Simulation summary

subsurface F interstitial at the Si-terminated (112) surface of tetragonal MoSi2, least strongly bound atom of the F adlayer (4.8 nm⁻², 4 per cell), lowest-energy site at a depth of up to 2.15 Å, other adatoms remaining on the surface by rev-vdW-DF2 (remark: a host atom moved far off its site) → height of F above the clean surface's top atoms -1.99 Å, distance from F to the nearest Si 1.77 Å, distance from F to the nearest Mo 2.20 Å, distance from F to the nearest other F of the layer 4.51 Å, Bader charge of F -0.91 e